Calculated properties

formula, space group, case, functional, remark, "relaxation energy (charge +1, from the geometry of charge 0) [eV]", "Huang Rhys factor (charge +1, from the geometry of charge 0)", "effective phonon energy (charge +1, along the +1/0 configuration coordinate) [meV]", "effective phonon energy (charge 0, along the +1/0 configuration coordinate) [meV]"
monoclinic HfO₂, P2₁/c, "interstitial H atom, total spin moment of 0 μB in the +1 charge state and 1 μB in the 0 charge state, with a metastable structure in the 0 charge state", HSE06 hybrid DFT, one charge is never the lowest (negative U); such values missed their lab check, 1.01, 25, 33, 29